Calculated properties

DFT (r2SCAN) gives the recoil ejection of SiH from the surface of initially bare Si(100), with buckled dimers (p(2×2)), then modified (added H: 3.4 per nm²) (kick along the outward normal to the group SiH as a whole, which has 3 Si-Si bonds to the surface and whose Si lies 1.39 Å below the highest atom, 1.18 nm² cell at 0 K) (remark: on a coarse k-mesh that may miss the band edges) a calculated slab Eg before the momentum kick of 0.79 eV.